First-principles data

1. tetragonal Sc2InN3 (I4/mmm), +0.75% (001) biaxial strain: HSE06 calculated E_gap 1.64 eV